- CdTe:Cl (F-43m, N_Cl = 4.5×10²⁰ cm⁻³, 3.12% of Te sites), periodically repeated neutral impurity, at the pure host's r2SCAN+rVV10 lattice constants, SOC not included: TASK on r2SCAN geometries (remark: the same calculation in HSE06 missed its lab check; the Fermi level is uncertain; the sampled k-points may miss some valleys) Fermi energy measured from the top of the valence band 2.734 eV, energy upshift ΔE of the fundamental absorption edge 0.861 eV
- Al$_4$AsSb$_3$ (space group P$\bar{4}$3m, No. 215), F dopant on an As site ($\mathrm{F_{As}}$), ordered alloy: r2SCAN+rVV10 with HSE06 band edges (remark: a charge may not be stable; spin-orbit coupling matters here, and is left out) transition level ε(2−/0) measured from the VBM 1.24 eV, transition level ε(2−/0) measured down from the CBM 0.18 eV